We ran optB86b-vdW on As1 Bi1 Ga2 (P-4m2) (at 1 GPa) and found that its mean atomic volume is 22 Å3/atom.